Within PBEsol, BaSr4N2O2 (No. 12) is found to have a softest optical mode frequency at q = 0 (negative if unstable) of -42.52 1/cm.
Within HSE06, L12 FePd3 (Pm-3m) is found to have a softest optical mode frequency at q = 0 (negative if unstable) of 133.2 1/cm.
GeSi5 (No. 44) was studied in PBEsol, where its softest optical mode frequency at q = 0 (negative if unstable) equals 112.0 1/cm.
LaCuSb (No. 194) was studied in PBEsol, where its softest optical mode frequency at q = 0 (negative if unstable) equals 50.78 1/cm, its ρab (phonon-limited, 300 K) equals 74.88 micro-ohm cm, its phonon resistivity ρph parallel to c at T = 300 K equals 119.5 micro-ohm cm, its electron-phonon coupling constant λ equals 0.703 and its electron mean free path at 300 K equals 2.079 nm.
ordered In0.5Al0.5S (No. 8) was studied in LDA, where its softest optical mode frequency at q = 0 (negative if unstable) equals 33.73 1/cm.
ordered In0.5Ga0.5As (No. 156) was studied in r²SCAN, where its softest optical mode frequency at q = 0 (negative if unstable) equals 48.72 1/cm, its average lattice thermal conductivity at 300 K equals 18.04 W/m-K, its lattice thermal conductivity perpendicular to the c axis at 300 K equals 18.54 W/m-K, its phonon thermal conductivity along the c-axis at 300 K equals 17.03 W/m-K and its Tr(κL)/3 at 300 K with zero isotopic mass variance equals 18.17 W/m-K. Measurements on In0.5Ga0.5As (alloy, F-43m) find a thermal conductivity of 0.05 W/(cm K), or 5 W/(m K) (polycrystal, lattice part, minimum of the alloy series).
Within PBEsol, ZnIn2SnP4 (No. 121) is found to have a softest optical mode frequency at q = 0 (negative if unstable) of 71.24 1/cm.
Within r²SCAN, Al2GeS (I-42d) (-1% biaxial strain in the (110) plane) is found to have a softest optical mode frequency at q = 0 (negative if unstable) of 102.2 1/cm.
Ba2MnZn2As2O2 (No. 139) (biaxially strained by +1% in the (001) plane, cell otherwise fixed) was studied in PBEsol, where its softest optical mode frequency at q = 0 (negative if unstable) equals 57.02 1/cm.
NaMoTl2F6 (No. 225) (biaxial ε∥ = -1%, (111) plane) was studied in PBEsol, where its softest optical mode frequency at q = 0 (negative if unstable) equals -39.02 1/cm.
MgTiZnGa (Pmmm) was studied in PET-MAD-S 1.6 (machine-learned potential), where its softest optical mode frequency at q = 0 (negative if unstable) equals 120.8 1/cm.
ordered Cd0.8Zn0.2Se0.4Te0.6 (No. 160) was studied in PBEsol, where its softest optical mode frequency at q = 0 (negative if unstable) equals 21.71 1/cm.
Zr2N2Se (No. 194) (biaxially strained by +1% in the (0001) plane, cell otherwise fixed) was studied in HSE06, where its softest optical mode frequency at q = 0 (negative if unstable) equals 69.69 1/cm.
Within r²SCAN, magnesium titanate (No. 62) (same cell size and shape as MgSiO3) is found to have a softest optical mode frequency at q = 0 (negative if unstable) of -113.5 1/cm, an ε∞ (isotropic average) of 5.432 and an isotropically averaged refractive index n(λ → ∞) of 2.331. In experiments on unstrained MgTiO3 (geikielite (hexagonal), R-3), the refractive index is 2.19 (mean index).
CrCu2Pd (No. 123) (same cell size and shape as CrPt2Pd) was studied in r²SCAN, where its softest optical mode frequency at q = 0 (negative if unstable) equals 115.5 1/cm.
Ta3Pd (No. 65) was studied in HSE06, where its softest optical mode frequency at q = 0 (negative if unstable) equals 54.07 1/cm.